DFT results

[MACE-MPA-0 (machine-learned potential)] cubic La₃YN (space group #221): GH = 28.05 GPa, Young's modulus (Voigt–Reuss–Hill average) = 70.55 GPa, elastic stiffness coefficient c11 = 73.78 GPa, elastic stiffness coefficient c12 = 35.82 GPa, elastic stiffness coefficient c44 = 36.45 GPa